Simulation summary

Crystal & Case & Method & Remark & Quadrupole coupling C_Q of ¹⁷O [MHz] & Field-gradient asymmetry η \\
\hline
low-density a-InGaZnO$_{4}$ (ρ = 4.75 g/cm³) & O atom (of a hydroxyl; neighbours Ga at 1.82 Å (which has 4 O), In at 2.24 Å (6 O); H at 1.006 Å; 1.01 Å from the defect) at interstitial H (charge -1; as a hydroxyl; nearest metals Ga at 2.4 Å, In at 2.5 Å, In at 2.6 Å, In at 2.8 Å and Ga at 3.0 Å) & HSE06 on r2SCAN geometries & such values missed their lab check; a learned potential made the glass; it may ionize in a larger cell; metals trap two of the electrons, and in HSE06 such forms are almost never as stable as charge +1 & 5.55 & 0.74 \\